According to r2SCAN, orthorhombic thulium chromium germanide (TmCrGe) (space group Pnma) has a mean atomic volume of 19.4 Å³ per atom. At the r2SCAN+rVV10 level, triclinic lanthanum copper manganese oxide (La2CuMnO6) (space group P-1) shows a mean atomic volume of 11.6 Å³ per atom. According to r2SCAN+rVV10, BaTeSe2 (space group P-421m) has a mean atomic volume of 29.6 Å³ per atom. At the r2SCAN level, trigonal BaGeIrO6 (space group P312) shows a mean atomic volume of 14.6 Å³ per atom. At the r2SCAN+rVV10 level, monoclinic bismuth molybdenum oxide (BiMo2O7) (space group P21) shows a mean atomic volume of 13.2 Å³ per atom. At the r2SCAN level, trigonal magnesium hafnium boride (Mg3Hf5B8) (space group P-3m1) shows a mean atomic volume of 13.0 Å³ per atom. At the r2SCAN+U level, Cu8Al4CrGeO14 (space group Cm) shows a mean atomic volume of 10.4 Å³ per atom. According to r2SCAN, orthorhombic molybdenum iron nickel silicide (Mo2FeNi3Si3) (space group Pnma) has a mean atomic volume of 12.3 Å³ per atom. At the r2SCAN level, GeRu2O5 (space group Pmn21) shows a mean atomic volume of 10.2 Å³ per atom. According to r2SCAN+U, triclinic niobium vanadium oxide (Nb2VO5) (space group P-1) has a mean atomic volume of 12.0 Å³ per atom. At the r2SCAN level, trigonal palladium hafnium oxide (PdHf2O6) (space group P-31c) shows a mean atomic volume of 11.8 Å³ per atom. At the r2SCAN+U+rVV10 level, rhombohedral Cr7SbO12 (space group R-3) shows a mean atomic volume of 10.9 Å³ per atom. At the r2SCAN+rVV10 level, LaVS4 (space group P1) shows a mean atomic volume of 22.0 Å³ per atom. According to r2SCAN+rVV10, monoclinic VSn2O4F (space group P21/c) has a mean atomic volume of 13.4 Å³ per atom. At the r2SCAN level, tetragonal zirconium silver silicide (Zr2AgSi) (space group I4/mmm) shows a mean atomic volume of 18.7 Å³ per atom. At the r2SCAN+rVV10 level, tetragonal cesium vanadium sulfide (CsVS2) (space group I4122) shows a mean atomic volume of 32.2 Å³ per atom. At the r2SCAN level, triclinic Fe8B15C (space group P1) shows a mean atomic volume of 7.1 Å³ per atom. According to r2SCAN+U, monoclinic nickel niobium oxide (Ni3NbO6) (space group P2/c) has a mean atomic volume of 10.6 Å³ per atom. According to r2SCAN, Ti2AuGa (space group P42/mmc) has a mean atomic volume of 16.1 Å³ per atom. According to r2SCAN+U, trigonal zinc titanium oxide (Zn2Ti2O5) (space group P-3m1) has a mean atomic volume of 13.7 Å³ per atom. According to PBEsol, tetragonal intermetallic Co4Pd6Pt4Be (space group I4/mmm) has a mean atomic volume of 13.2 Å³ per atom. According to r2SCAN+rVV10, monoclinic tin niobium telluride (Sn2NbTe6) (space group P2) has a mean atomic volume of 30.7 Å³ per atom. According to r2SCAN, LaSc2N3 (space group P1) has a mean atomic volume of 14.1 Å³ per atom. According to r2SCAN, orthorhombic manganese aluminum silicide (MnAlSi2) (space group Pmma) has a mean atomic volume of 14.2 Å³ per atom. According to r2SCAN, monoclinic intermetallic LiCo2Rh (space group Pm) has a mean atomic volume of 11.9 Å³ per atom. At the r2SCAN+rVV10 level, trigonal GaSiSb (space group P3) shows a mean atomic volume of 25.8 Å³ per atom. At the r2SCAN level, monoclinic technetium zinc silicide (Tc2ZnSi3) (space group C2/c) shows a mean atomic volume of 13.0 Å³ per atom. At the r2SCAN+U level, rhombohedral manganese titanium technetium oxide (Mn4TiTc3O12) (space group R3c) shows a mean atomic volume of 11.0 Å³ per atom. According to r2SCAN, orthorhombic zinc hafnium nitride (ZnHfN) (space group Ibam) has a mean atomic volume of 12.5 Å³ per atom. At the r2SCAN+rVV10 level, tetragonal scandium zirconium sulfide (Sc5Zr2S8) (space group I4/mmm) shows a mean atomic volume of 18.5 Å³ per atom. At the r2SCAN+rVV10 level, tetragonal lead oxide (Pb3O2) (space group P4/nmm) shows a mean atomic volume of 22.0 Å³ per atom. At the r2SCAN level, tetragonal intermetallic Fe2RuAl3 (space group P4/mmm) shows a mean atomic volume of 12.8 Å³ per atom.